First-principles data

Q: What does ωB97M-V//ωB97X-D3(BJ) give for gaseous Sn(nBu)Cl2 (name: butyldichlorotin)?
A: The contribution of tin 5p atomic orbitals to the molecular orbital that loses an electron on vertical ionization is 38 %, the contribution of chlorine 3p atomic orbitals to the molecular orbital that loses an electron on vertical ionization is 20 %, the contribution of tin 5s atomic orbitals to the molecular orbital that loses an electron on vertical ionization is 18 %, the contribution of carbon 2p atomic orbitals to the molecular orbital that loses an electron on vertical ionization is 17 % and the r_rms (ionized orbital, vertical ionization) is 2.1 Å.

Task: estimate the rev-vdW-DF2 result for the H-transfer step from adsorbed CH₃CH₂OH to the Co(0001) surface, CH₃CH₂OH* → CH₃CHOH* + H*.
Answer: r(C···H) of the scissile bond in the transition structure 1.55 Å, magnitude of the imaginary vibrational wavenumber at the saddle point, slab kept rigid 887 1/cm, q_Bader(ads) at the TS -0.18 e and zero-point vibrational energy correction to the forward reaction barrier -0.17 eV